Simulation summary

Crystal; Symmetry; Method; E_form [eV per atom]
monoclinic ZnSc₃InGa₄TiO₁₅; C2, No. 5; r2SCAN; -2.70
monoclinic Al₇BN₈; Cm, No. 8; r2SCAN+rVV10; -1.51
Ag7Cu8InAl16S32; Cm; r2SCANh; -0.92
tetragonal Ba₃Y₂F₁₂; P4/mbm, No. 127; r2SCAN; -4.33
trigonal Sc₃PtIn₂; P3̄m1, No. 164; r2SCAN; -0.72
orthorhombic Na₃InO₃; Pnma, No. 62; r2SCAN; -1.56
orthorhombic Hg₅Ga₁₆Ge₃As₂₄; Pmm2, No. 25; r2SCAN; -0.26
monoclinic Rb₄ZnTe₅; C2/c, No. 15; r2SCAN+rVV10; -0.92
orthorhombic PdAu₂; Immm, No. 71; r2SCAN; -0.10
cubic Zr₆Pd₁₆Ge₇; Fm3̄m, No. 225; r2SCAN; -0.71
monoclinic GdCu₈Cd₃InGe₃Te₄Se₁₂; Pm, No. 6; r2SCAN+rVV10; -0.45
Cs2Rh2Cu4P5; I4/mmm; PBEsol; -0.42